Computed values

[r²SCAN] Mg8Au2Ga in Immm: lightness (L*) = 88, redness (a*) = -2, yellowness (b*) = -2, CIELAB chroma = 2
[r²SCAN] Y3MgAl8 in R3m: lightness (L*) = 84, redness (a*) = -2, yellowness (b*) = 3, CIELAB chroma = 4
[r²SCAN] Zr3PtAl3 in Cmcm: lightness (L*) = 76, redness (a*) = 0.00, yellowness (b*) = 5, CIELAB chroma = 5
[r2SCAN+rVV10] LaIrI in P-3m1: lightness (L*) = 68, redness (a*) = 1, yellowness (b*) = -2, CIELAB chroma = 3
[r²SCAN] Zr2Pd2In in P4/mbm: lightness (L*) = 78, redness (a*) = -2, yellowness (b*) = 1, CIELAB chroma = 2
[r²SCAN] YScRhIr in F-43m: lightness (L*) = 76, redness (a*) = 6, yellowness (b*) = 23, CIELAB chroma = 24
[r²SCAN] La3Zn2Al3 in Cmcm: lightness (L*) = 81, redness (a*) = -1, yellowness (b*) = 0.00, CIELAB chroma = 1
[r²SCAN] Sr2Mg6Al3 in P-62m: lightness (L*) = 81, redness (a*) = 0.00, yellowness (b*) = -4, CIELAB chroma = 4
[r²SCAN] DyPd2Si in Pnma: lightness (L*) = 78, redness (a*) = -1, yellowness (b*) = 6, CIELAB chroma = 6
[r²SCAN] TaNi4P2 in P4_2/mnm: lightness (L*) = 74, redness (a*) = 1, yellowness (b*) = 4, CIELAB chroma = 4
[r²SCAN] Y3Pt4Ga2 in C2/m: lightness (L*) = 75, redness (a*) = 4, yellowness (b*) = 4, CIELAB chroma = 6
[r²SCAN] Zr2MnRu in Fm-3m: lightness (L*) = 77, redness (a*) = 1, yellowness (b*) = 4, CIELAB chroma = 4
[r²SCAN] NiIn4 in Im-3m: lightness (L*) = 85, redness (a*) = 3, yellowness (b*) = -1, CIELAB chroma = 3
[r²SCAN] Hf in Fmm2: lightness (L*) = 78, redness (a*) = -2, yellowness (b*) = 1, CIELAB chroma = 2
[r²SCAN] Ca3Mg3Zn2 in P-62m: lightness (L*) = 90, redness (a*) = 1, yellowness (b*) = 5, CIELAB chroma = 5
[r²SCAN] SrPtF5 in C2/c: lightness (L*) = 61, redness (a*) = 5, yellowness (b*) = 5, CIELAB chroma = 7
[r2SCAN+rVV10] La2ScZrSb4 in P2/m: lightness (L*) = 71, redness (a*) = 2, yellowness (b*) = 1, CIELAB chroma = 2
[r²SCAN] Sr2Ag3In4Ga in P-4m2: lightness (L*) = 83, redness (a*) = 1, yellowness (b*) = 10, CIELAB chroma = 10
[r²SCAN] MnCo in Imma: lightness (L*) = 74, redness (a*) = 0.00, yellowness (b*) = -3, CIELAB chroma = 3
[r²SCAN] PrRh3C in Pm-3m: lightness (L*) = 78, redness (a*) = -6, yellowness (b*) = 3, CIELAB chroma = 7
[r²SCAN] LaIr4Si2 in P42/mnm: lightness (L*) = 78, redness (a*) = -1, yellowness (b*) = -3, CIELAB chroma = 3
[r²SCAN] CaNiPd in Imma: lightness (L*) = 79, redness (a*) = 2, yellowness (b*) = 4, CIELAB chroma = 4
[r²SCAN] Zr5Al3P in P6_3/mcm: lightness (L*) = 76, redness (a*) = 0.00, yellowness (b*) = 4, CIELAB chroma = 4
[r²SCAN] MgAg3Sn in Cmcm: lightness (L*) = 85, redness (a*) = 1, yellowness (b*) = 1, CIELAB chroma = 2